| Crystal | Symmetry | System | Theory | Remark | Result |
|---|---|---|---|---|---|
| gaseous Cr(OH) | - | name: hydroxochromium | binary-encounter-Bethe (BEB) theory on G0W0 levels//ωB97X-D3(BJ) | not checked against measurements | total EI cross section (50 eV) 6.54 Å²; total EI cross section (70 eV) 7.00 Å²; total EI cross section (100 eV) 7.02 Å²; total EI cross section (200 eV) 6.00 Å²; total EI cross section (500 eV) 3.80 Å²; total EI cross section (1000 eV) 2.38 Å² |
| W2C | P-31m | dissolved Zn, rich limits set by the pure elements or spontaneous vacancies, ignoring other compounds | r2SCAN | this method missed its lab check | activation energy for W-vacancy-mediated diffusion at equilibrium under W-rich conditions, referenced to the most stable site 4.14 eV; equilibrium activation energy for diffusion by the W vacancy mechanism, relative to its most stable site (C-rich limit) 4.10 eV |
| amorphous InGaZnO4 (cooled at 3 K/ps) | - | O atom (bonded to 2 In and 1 Zn; to 3 In without the defect; 2.07 Å from the defect) at an O vacancy (charge +2; the missing O was bonded to 2 In, 1 Ga and 1 Zn; nearest metals Zn at 2.3 Å, Ga at 2.3 Å, In at 2.4 Å, In at 2.4 Å and Zn at 3.7 Å) | HSE06 on r2SCAN geometries | such values missed their lab check; a learned potential made the glass | C_Q (e²qQ/h) of ¹⁷O 5.01 MHz |
| InGaZnO4 (space group R3m) doped with 1.4×10²¹ cm⁻³ La on 11.1% of the Ga sites | - | crystalline, separate Ga and Zn layers, periodic dopants (q = 0), undoped r2SCAN cell, w/o SOC | LAK on r2SCAN geometries | not checked against measurements | doping-induced valence band edge shift (aligned at the host cores) 0.024 eV; spectral weight retained by the valence band edge 93 %; projection of the VBM state onto La 0.1 %; host-core-aligned shift of the conduction band minimum (CBM) with doping 0.158 eV; Bloch spectral weight of the CB edge 89 %; La-projected weight of the conduction-band edge 1.1 % |
| β-Ga2O3 | - | zirconium on the gallium site complexed with a native oxygen interstitial, -1 charge state, on the gallium site with 6 oxygen neighbors between 1.94 and 2.07 Å | r2SCAN | - | net Bader charge of one gallium atom located 2.9 Å from the centre of the defect 1.91 e; average Bader charge of 2 O atoms 3.1 Å from the defect center (lower-valued of 2 types at that distance) -1.33 e; O QTAIM charge (single atom, 3.1 Å from the defect centre, higher-valued of 2 site types there) -1.27 e; net Bader charge of one gallium atom located 3.5 Å from the centre of the defect 2.00 e; average Bader charge of 2 O atoms 3.5 Å from the defect center -1.31 e; net Bader charge of one gallium atom located 3.9 Å from the centre of the defect 1.99 e |
| H2O2/HCl oxidation of the Ge-Ge bond in GeH(OH)2-GeH3, a cluster model of germanium, in water | - | stepwise oxidation by 1 molar preassociated etchant with 3 added explicit waters | PBE0-D3(BJ)/SMD//B3LYP-D4 | this method missed its lab check; the change with temperature is unreliable; B3LYP-D4 and ωB97M-V disagree, so the saddle may be misplaced; ωB97M-V's barriers for Ge and SiGe are far above those from measured etch rates | log10 of the Eyring rate constant per bond (s⁻¹) at 80 °C and 1 M preassociated etchant -5.9 |
| reaction Hf(CH3O)(MeCp)2(NH)* → Hf(CH3O)(MeCp)2* + NH* on Hf/N-terminated HfN(100) | - | - | harmonic transition-state theory on optB88-vdW//rev-vdW-DF2 | the same calculation in rev-vdW-DF2 missed its lab check on barriers | log10 of the forward rate constant in s⁻¹ at 200 °C -1.6; log10 of the forward rate constant in s⁻¹ at 300 °C 0.7; log10 of the forward rate constant in s⁻¹ at 400 °C 2.3; log10(k_rev/s⁻¹) at 300 °C, per site at unit coverages 10.9 |
| Cl-terminated Si0.5Ge0.5(100)-(2×1) with one Cl per dimer atom | - | etch step H(g) → H (on the site's neighbour Si), with the surface's Ge-Si parted (the first reaction of H• near the Ge-Si back bond of (*Si)2(*SiCl)GeCl), near the site: one Si that starts bonded to Si at 2.34, Ge at 2.39, Ge at 2.40 and Ge at 2.40 Å, 1.22 nm² cell | r2SCAN+rVV10 | one random arrangement of the alloy | change in outward dipole moment per cell from the initial surface to the adsorbed products -0.05 e Å |